Simulation summary

| Formula | Space group | System | Method | Remark | Result |
|---|---|---|---|---|---|
| TiW2ZrSi4 | Pmm2 | - | SevenNet-l3i5 (machine-learned potential) | - | Voigt–Reuss–Hill shear modulus 46.00 GPa; VRH-averaged elastic modulus E 123.6 GPa; Hill-averaged Poisson ratio 0.343; longitudinal wave velocity of the polycrystalline aggregate 4.885 km/s; aggregate shear-wave velocity V<sub>S</sub> 2.386 km/s; elastic Debye temperature θ<sub>D</sub> 317.3 K |
| Mg7Ti | Fm-3m | - | GGA-PBEsol | - | computed energy band gap 0.00 eV |
| ordered W<sub>0.5</sub>Mo<sub>0.5</sub>O<sub>2</sub> | P-6m2, hexagonal | -3% biaxial (0001) strain at constant perpendicular cell length | GW (G0W0@PBE) | - | computed minimum vertical band gap 2.251 eV |
| cubic perovskite NbSrO<sub>3</sub> | - | - | GGA-PBEsol | doubtful | mean density of states in a window of roughly ±0.2 eV centred on E<sub>F</sub> 0.247 states/eV per atom |
| ordered CdSe<sub>0.5</sub>Te<sub>0.5</sub> | P-4m2, tetragonal | (001)-plane biaxial strain: -1.6% | GGA-PBEsol | - | ε<sub>⊥</sub> (normal to the (001) plane) 2.244 % |
| Sn<sub>2</sub>NiCu<sub>2</sub>Ag<sub>3</sub> | Amm2, orthorhombic | (010)-plane biaxial strain: -2.25% | GGA-PBEsol | - | mean density of states in a window of roughly ±0.2 eV centred on E<sub>F</sub> 0.403 states/eV per atom; strain-induced change in total energy 6.550 meV per atom; ⟨σ<sub>∥</sub>⟩ (tension positive) -2.933 GPa |
| BiPb<sub>2</sub>ScO<sub>6</sub> | P4/mmm, tetragonal | in the ScPb<sub>2</sub>NbO<sub>6</sub> lattice | HSE | - | computed energy band gap 1.44 eV |
| BiAlPd<sub>6</sub> | P4/mmm, tetragonal | under uniaxial strain of -1.5% in the [001] direction | GGA-PBEsol | - | a-axis length 3.990 Å; lattice parameter c 7.767 Å; ρ 11.74 g/cc; mean nearest-neighbour (NN) spacing 2.727 Å; shortest Bi–neighbor distance in the first coordination shell 2.821 Å; distance from Bi to its farthest first-shell neighbor 2.875 Å |
| ScInBi2O6 | R3 | - | MACE-MPA-0 (machine-learned potential) | - | lowest optical-branch frequency at the BZ center (negative for an imaginary mode) 73.75 cm^-1 |
| FeNiGe2 | Pmc21 | -1.5% biaxial strain in the (001) plane | PET-OMat-S (machine-learned potential) | - | strain-induced change in total energy 3.145 meV per atom; ⟨σ<sub>∥</sub>⟩ (tension positive) -2.605 GPa |
| B2 MnPt | Pm-3m | - | GGA-PBEsol | not the ground state; doubtful | mean density of states in a window of roughly ±0.2 eV centred on E<sub>F</sub> 0.733 states/eV per atom; mean carrier speed at the Fermi energy 4.153 10⁵ m/s; degree of spin polarisation around E<sub>F</sub> -49.55 % |
| Zr<sub>2</sub>CaPbO<sub>6</sub> | I-42m, tetragonal | - | WC | doubtful: it includes the strain energy of another functional's geometry | formation energy -3.11 eV per atom |